Computed values

iron iridium silicide Fe$_{3}$IrSi$_{4}$ (R3, No. 146) by DFT (r2SCAN) (remark: the magnetic order is undecided) => net magnetic moment μ 0.00 Bohr magnetons per atom
gadolinium iridium boride GdIr$_{3}$B$_{2}$ (P6/mmm, No. 191) by DFT (r2SCAN) (remark: the magnetic order is undecided) => net magnetic moment μ 1.18 Bohr magnetons per atom
ordered Sn$_{0.25}$Ge$_{0.75}$O$_{2}$ (Immm, No. 71) by hybrid DFT (HSE06) => net magnetic moment μ 0.00 Bohr magnetons per atom
VO$_{2}$(B) (C2/m, No. 12) by hybrid DFT (HSE06) (remark: the magnetic order is undecided) => net magnetic moment μ 0.00 Bohr magnetons per atom
Sc2AgAl (P4/mmm) by DFT (r2SCAN) => net magnetic moment μ 0.00 Bohr magnetons per atom
strontium technetium oxide Sr$_{2}$TcO$_{4}$ (I4/mmm, No. 139) by DFT (r2SCAN) => net magnetic moment μ 0.00 Bohr magnetons per atom
Y5S2 (C2/c) by DFT (r2SCAN) => net magnetic moment μ 0.00 Bohr magnetons per atom
yellow-phase RbSnI$_{3}$ (Pnma, No. 62) by r2SCAN+rVV10 => net magnetic moment μ 0.00 Bohr magnetons per atom
Ag2HgSnTeSe3 (Cm) by HSE06+D3 => net magnetic moment μ 0.00 Bohr magnetons per atom
dolomite-type CaSn(BO$_{3}$)$_{2}$ by r2SCAN+rVV10 => net magnetic moment μ 0.00 Bohr magnetons per atom
CdI2-type TiTe$_{2}$ by optB86b-vdW => net magnetic moment μ 0.00 Bohr magnetons per atom
zirconium chromium silicide Zr$_{48}$CrSi$_{15}$ (P1, No. 1) by DFT-LDA => net magnetic moment μ 0.00 Bohr magnetons per atom
barium rhodium silicide BaRh$_{6}$Si$_{4}$ (P-6m2, No. 187) by DFT (r2SCAN) => net magnetic moment μ 0.00 Bohr magnetons per atom
barium calcium titanium oxide BaCaTi$_{2}$O$_{6}$ (Pmm2, No. 25) by DFT (r2SCAN) => net magnetic moment μ 0.00 Bohr magnetons per atom
strontium zinc sulfide Sr$_{2}$ZnS$_{3}$ (Pnma, No. 62) by r2SCAN+rVV10 => net magnetic moment μ 0.00 Bohr magnetons per atom
YCu5 (F-43m) by DFT (r2SCAN) => net magnetic moment μ 0.00 Bohr magnetons per atom
Sr$_{24}$W$_{7}$SeO$_{48}$ (P-1, No. 2) by r2SCANh => net magnetic moment μ 0.00 Bohr magnetons per atom
Sr17MgCu18P18 (P-3m1) by hybrid DFT (HSE06) => net magnetic moment μ 0.00 Bohr magnetons per atom
ZrBi intermetallic (Cmcm, No. 63) by r2SCAN+rVV10 => net magnetic moment μ 0.00 Bohr magnetons per atom
mercury zinc tin antimonide HgZnSn$_{2}$Sb$_{4}$ (I-4, No. 82) by r2SCAN+rVV10 => net magnetic moment μ 0.00 Bohr magnetons per atom
Ag$_{16}$Al$_{15}$BTe$_{8}$Se$_{24}$ (P1, No. 1) by HSEsol => net magnetic moment μ 0.00 Bohr magnetons per atom
magnesium mercury sulfide Mg$_{2}$HgS$_{3}$ (Cmc2$_{1}$, No. 36) by DFT (r2SCAN) => net magnetic moment μ 0.00 Bohr magnetons per atom
Y$_{10}$Pb$_{3}$Sn$_{3}$ intermetallic (P-62m, No. 189) by DFT (r2SCAN) (remark: the magnetic order is undecided) => net magnetic moment μ 0.06 Bohr magnetons per atom
barium mercury sulfide Ba$_{2}$HgS$_{3}$ (Pnma, No. 62) by DFT (r2SCAN) => net magnetic moment μ 0.00 Bohr magnetons per atom